Calculated properties

According to r2SCAN+U, Ca3FeAlSi3O12 [Ia-3] has an elastic constant (C11) of 303 GPa, an elastic constant (C12) of 92.5 GPa and an elastic constant (C44) of 92.6 GPa.
According to DFT-r2SCAN, orthorhombic ordered SnAs₀.₂P₀.₈ [Immm, orthorhombic] has an elastic constant (C44) of 38.1 GPa, an elastic constant (C55) of 65.6 GPa and an elastic constant (C66) of 38.5 GPa.